Formula; System; Theory; Remark; Result
hydroxylated monoclinic HfO2(-111), with 2.3 terminal OH and 2.3 bridging OH per nm²; band of the antisymmetric In-C stretch of CH3 bonded to In (one mode per cell) at the reacting site after the step O-H* + InMe3 → O-InMe2* + CH4, 1.3 nm² cell; r²SCAN+rVV10; the product may have lower forms; ⟨d⟩ of the stretching bonds 2.152 Å
a-SiO_x with x = 1.5 (simulation cell: Si44O66); one triplet O2 molecule, at one cell's bottleneck, in a ring of 7 Si and 5 O atoms, centred 1.99 Å from the nearest atom of the undisturbed glass, closest contact O to O 2.43 Å; transition-state theory on r²SCAN+rVV10; "not checked against measurements; the glass is a bond-switching model; the search can miss sites where the gas takes an electron or reacts; uncertain by an order of magnitude or more; a real film may be far more permeable"; "log10 P at 25 °C for that cell (dilute-gas permeability P in mol/(m·s·Pa)) -32.1; log10 P at 200 °C for that cell (dilute-gas permeability P in mol/(m·s·Pa)) -26.0; log10 P at 400 °C for that cell (dilute-gas permeability P in mol/(m·s·Pa)) -22.8; log10 P at 900 °C for that cell (dilute-gas permeability P in mol/(m·s·Pa)) -19.4"
amorphous phase of In-Ga-Zn-O with 4:1:1 cation stoichiometry; O atom (neighbours Zn at 2.08 Å (which has 5 O), In at 2.10 Å (6 O), In at 2.14 Å (6 O), In at 2.30 Å (6 O)), defect-free, melt-quenched sample 5, broadened by 1 eV, energy scale aligned to the experimental peak of ZnO; r²SCAN with half a core hole; "such values missed their lab check; a learned potential made the glass"; "O K-edge XANES onset energy at σ = 0.25 Mb 531.57 eV; absorption-weighted mean photon energy ⟨E⟩ at the O K edge from 528 to 548 eV 538.38 eV; X-ray absorption peak energy Ep (O K edge, 1st of 2 peaks) 533.8 eV; photon energy of O K-edge absorption peak 2 of 2 538.7 eV"
amorphous phase of In-Ga-Zn-O with 1:3:6 cation stoichiometry; "In atom (bonded to 5 O; 3.96 Å from the defect) at an O vacancy with one H 2.9 Å away (charge -1; as H on metal; the missing O was bonded to 1 Ga and 2 Zn; the metals nearest to the vacant site are Ga at 1.5 Å, Zn at 1.7 Å, Zn at 1.8 Å, Zn at 2.7 Å and Ga at 3.3 Å)"; HSE06 on r²SCAN geometries; "such values missed their lab check, which had only other elements; a learned potential made the glass; metals trap two of the electrons, and in HSE06 such forms are almost never as stable as charge +1"; ¹¹⁵In quadrupole coupling C_Q (eQV_zz/h) 205 MHz
cubic indium sesquioxide; iron atom occupying an indium lattice site, indium site with S6 site symmetry, charge +1, 4 unpaired electrons, no scattering by free carriers; r²SCAN + T-matrix and Boltzmann transport; "this method missed its lab check on dopants that give free carriers; the defect's scattering is probably a little low; leaves out scattering by the defect's spin or reorientation; the change in the bonds probably reaches beyond the atoms calculated"; defect concentration giving ΔκL/κL,0 = −10% at 300 K 9.7e+19 cm^-3
hydroxylated (0001) slab of wurtzite ZnO (bridging OH: 5.6 nm⁻²); "C atom (in C5H13InNO; bonded to 2 H, N and C) of the adsorbed product of the step O-InMe(dmp)* + H2O → O-In(OH)(dmp)* + CH4 (earlier: InMe2(dmp) binds at O-H and loses Me as CH4; dmp = 3-dimethylaminopropyl), coverage 0.92 × 10¹⁴ cm⁻²"; HSE06 ΔSCF on r²SCAN+rVV10 geometries; "its lab check passed, but had no case like this; the slab has an unscreened polarization field; the slab's own field lowers the top's lines by roughly 0.2 eV against the substrate's; the product may have lower forms"; BE(C 1s) relative to E_vac of the surface prior to adsorption (single-line experimental calibration) 289.55 eV
monoclinic gallia; germanium–titanium defect pair (Ge_Ga–Ti_Ga), charge +1, spin 1/2, on the Ga site with 4 O at a mean 1.84 Å and the Ga site with 6 O at a mean 2.00 Å, about C1 symmetry, nucleus: Ti with 6 O at 1.96 to 2.13 Å, part of the defect and with the most spin; DD-PBE0 on HSE06 geometries; "transition-metal guests' couplings missed their lab check; much of the isotropic part may be the PAW potential's error; the orbital term is left out, and may be large"; ⁴⁷Ti Fermi contact term a_iso 43.2 MHz
GaAs (gallium(III) arsenide); boron–vacancy defect pair (B_Ga–v_Ga), q = -1, point group Cs; HSE06 at r²SCAN's lattice; -; ⟨d(B–As)⟩ (defect B, 4 neighbors, 64-site cell, 1 k-point) 2.159 Å
amorphous phase of In-Ga-Zn-O with 2:1:3 cation stoichiometry; "O atom (neighbours In at 2.08 Å (which has 5 O), In at 2.09 Å (4 O), In at 2.18 Å (6 O); 2.61 Å from the defect) at an O vacancy (charge 0; the missing O was bonded to 3 In and 1 Zn; nearest metals In at 1.7 Å, Zn at 1.9 Å, In at 2.5 Å, In at 2.6 Å and In at 3.2 Å)"; r²SCAN ΔSCF; "not checked against measurements; a learned potential made the glass; includes a lasting rearrangement of the glass"; O 1s chemical shift in binding energy, referenced to the average of all O sites in the defect-free film -1.12 eV
Ta-substituted 2H-MoTe2 (P63/mmc, 2% of Mo replaced, N_Ta = 2.6×10²⁰ cm⁻³); periodically doped bulk layered solid, neutral dopants, cell held at the pristine r2SCAN+rVV10 size and shape, no spin-orbit interaction; TASK on r²SCAN+rVV10 geometries; "not checked against measurements; the sampled k-points may miss some valleys"; E_VBM − EF of the pure host at equal hole concentration with a homogeneous compensating background charge 0.090 eV
α-cristobalite SiO2(101) with 4.9 NH2 per nm²; etch step (*O)3Si(NH2) + HCl(g) → (*O)3SiCl + NH3(g) (HCl replacing NH2), 1.63 nm² cell; HSE06-D3(BJ)//r²SCAN+rVV10 with a ωB97M-V cluster correction; "r2SCAN+rVV10 missed its lab check on barriers; a higher saddle may lie on the way; a lower path may exist; the saddle covers only a later part of the step; the saddle covers only part of the step; the surface is metastable, as it has a lower form"; reverse activation barrier with respect to the adsorbed final state 1.01 eV
amorphous indium zinc oxide with an atomic In:Zn ratio of 1:1; Zn atom (bonded to 3 O at 1.87 to 1.93 Å), melt-quench model no. 5, without defects; LAK on r²SCAN geometries; "such values missed their lab check; a learned potential made the glass"; ⁶⁷Zn quadrupole coupling constant (C_Q) 52.2 MHz